Q: What does time-dependent r2SCAN give for NNa2Sr2 in P-3m1?
A: The main peak of electron energy loss by TDDFT is 6.0 eV.